DFT (r2SCAN) run on (21-31)-oriented Lu5Ga3 surface (P63/mcm) finished: γ_surf = 1.35 J m-2
DFT (r2SCAN) run on NaErGeO4 (Pnma) finished: surface oxygen vacancy formation energy = 3.62 eV
DFT (r2SCAN) run on LaCu2Sb2 (Cmcm) finished: magnetization M = 0.00 μ_B/atom
DFT (r2SCAN) run on Ag24TeS7F8 (R3) finished: V/N = 18.1 A^3/atom
DFT (r2SCAN) run on (2 1 0)-oriented Heusler TbPd2Sn surface finished: γ_surf = 1.26 J m-2
DFT (r2SCAN) run on Sr3(BO3)As (P63/mmc) finished: crystallographic density Dx = 4.19 g/cm3, energy relative to competing phases = -52 meV atom⁻¹, cohesive energy = 5.47 eV atom⁻¹
derived from HSE06, and from the study of self-trapping (r2SCAN, with the carrier's self-interaction removed), with any spin-orbit correction run on Ba3Y2F12 (P4/mbm) finished: calculated separation of the self-trapped hole level from the CBM (any SOC correction included in the gap) = 4.70 eV
DFT (r2SCAN) run on Gd5Ru2O12 (C2/m), (11-2) surface finished: r2SCAN-calculated chlorine adsorption energy ΔE_Cl = -0.68 eV